First-principles data

According to r2SCAN on HSE06 geometries, a pair made of a Co interstitial and a Sn substitutional (Co_i–Sn_Si) in Si (charge +1, spin 1, about C2v symmetry, nucleus: Si with 4 Si at 2.35 to 2.36 Å, 4.48 Å from the atom with the most spin, mean of 2 alike) (remark: the isotropic part lacks core polarization) has an isotropic part of the ²⁹Si hyperfine tensor of -3.94 MHz and an anisotropic HF interaction constant b for ²⁹Si (defined by A∥ = a + 2b) of -0.62 MHz.
According to DD-PBE0 on HSE06 geometries, a pair made of a vanadium-on-Si substitution and a S-on-C substitution in 4H-SiC (P6_3mc) (4H polytype, charge +2, spin 1/2, on the quasi-cubic site of C and the quasi-cubic site of Si, about Cs symmetry, nucleus: Si with 4 C at 1.86 to 1.90 Å, 3.23 Å from the atom with the most spin, mean of 2 alike) (remark: the isotropic part lacks core polarization) has an isotropic part of the ²⁹Si hyperfine tensor of -6.32 MHz and an anisotropic HF interaction constant b for ²⁹Si (defined by A∥ = a + 2b) of -0.72 MHz.